Formula; Symmetry; Functional; Remark; Computed band gap [eV]; measured
K2BeCl4; I-42m; HSE06 hybrid DFT; -; 6.84; -
ErSc3O6; No. 73; HSE06 hybrid DFT; 4f levels left out; 5.79; -
LuPb2; No. 139; r2SCAN+rVV10; -; 0.00; -
cesium tin chloride (CsSnCl3); No. 160; GW (G₀W₀@r2SCAN); -; 2.50; CsSnCl3 (phase not stated): optical gap = 2.88 eV (optical transmission)
Hf3Bi; No. 139; r2SCAN meta-GGA; -; 0.00; -
Pd5TlP3; No. 63; r2SCAN meta-GGA; -; 0.00; -
TlGe3TeI5; No. 6; HSE06 hybrid DFT; -; 1.82; -
Y2CBr2; No. 164; HSE06 hybrid DFT; -; 1.54; -